Computed values

Within EAM (force field), Co5Cu (P-62m) is found to have a bulk modulus of 178 GPa. Within DFT (PBEsol), a (100)-oriented film of Ti2BC (ca. 9 Å thick, in the ordered crystal's own setting, outermost Ti sites occupied by Hf) is found to have a density of states within about 0.2 eV of the Fermi level of 0.376 states/eV per atom. 2H-WTe2 (P63/mmc) was studied in HSE06@PBE, where its calculated smallest direct gap equals 1.424 eV. Within DFT (PBEsol), Y3In2Al3N8 (Cm, monoclinic) is found to have a volume of 11.7 Å³ per atom.